## orthorhombic Ni3As2 (nickel arsenide) (space group #63)
r²SCAN+rVV10 results
net magnetic moment μ: 0.00 μB/atom

## OsSb2O7 (space group P-1)
r²SCAN+rVV10 results
net magnetic moment μ: 0.00 μB/atom

## MnVSe3F (space group C2/m)
r²SCAN+rVV10 results
net magnetic moment μ: 0.83 μB/atom

## monoclinic PtSiSb2 (space group #15)
r²SCAN+rVV10 results
net magnetic moment μ: 0.00 μB/atom